Calculated properties

We ran LAK on r²SCAN geometries on an O atom (bonded to 4 Zn; 3.63 Å from the defect) at an O vacancy holding one H (charge +1; as H on metal; the missing O was bonded to 1 In and 2 Ga; nearest metals In at 2.0 Å, Ga at 2.7 Å, Ga at 2.9 Å, Zn at 3.2 Å and Zn at 3.3 Å) in a-InGaZnO$_4$ at a low density of 4.75 g/cm³ (remark: such values missed their lab check; a learned potential made the glass; includes a lasting rearrangement of the glass) and found that its NQCC C_Q for ¹⁷O is 2.27 MHz.